First-principles data

formula & symmetry & system & lab value & theory & result \\
\hline
AlB$_4$N$_5$ & I-4 & - & - & DFT-r2SCAN & calculated minimum direct band gap 5.220 eV \\
SnGeO4 & I-4m2 & at 10 GPa & - & PBEsol+D3(BJ) & calculated minimum direct band gap 2.253 eV \\
CaLaZnNbO6 & P1 & - & - & RS-DDH & calculated minimum direct band gap 5.375 eV \\
zinc-blende ZnO & - & - & band gap = 3.27 eV (zinc blende) & DFT-HSE06 & calculated minimum direct band gap 2.220 eV \\
Ba$_2$Ag$_5$BiSe$_5$S & Cm & - & - & DD-RSH-CAM+SOC & calculated minimum direct band gap 1.532 eV \\
BaAg$_2$GeS$_2$Te$_2$ & C2 & - & - & SCAN+rVV10 & calculated minimum direct band gap 0.466 eV \\
Cs$_2$PdSe$_2$ & Immm & constrained to the Cs$_2$PdS$_2$ lattice & - & DFT-PBEsol & calculated minimum direct band gap 1.451 eV \\
Cs$_2$Cd$_2$F$_4$BrCl & I4mm & - & - & PBEsol+D3(BJ) & calculated minimum direct band gap 2.891 eV \\
BeCdZn$_2$Se$_4$ & R3m & - & - & DFT-HSE06 & calculated minimum direct band gap 2.110 eV; hole conductivity effective mass (directional harmonic mean) 0.409 m0 \\
ordered Sc$_{0.25}$In$_{0.5}$Ga$_{0.25}$N & C2/m & under biaxial strain of +1.5% in the (010) plane & - & DD-RSH-CAM & calculated minimum direct band gap 2.097 eV \\
PbSi$_5$ & C2/m & under biaxial strain of +2.4% in the (001) plane & - & DFT-r2SCAN & calculated minimum direct band gap 0.304 eV \\
LiBaSb & P6$_3$/mmc & - & - & BLYP & calculated minimum direct band gap 1.045 eV \\